First-principles data

We ran HSE06 on W at the Ge position in rutile germanium oxide (P4$_{2}$/mnm) (charge +1, spin 1/2, about D2h symmetry, nucleus: W with 6 O at 1.92 to 1.94 Å, part of the defect and with the most spin) (remark: transition-metal guests' couplings missed their lab check; much of the isotropic part may be the PAW potential's error; the PAW potential made test molecules' isotropic parts too large; the orbital term is left out, and may be large; the isotropic part lacks core polarization; in a test radical the isotropic part was over 25% off the all-electron value) and found that its smallest-magnitude principal value of A(¹⁸³W) is -51.8 MHz, its ¹⁸³W A-tensor principal component with the second-largest absolute value is -57.9 MHz and its largest-magnitude principal value of the ¹⁸³W hyperfine tensor is -156 MHz.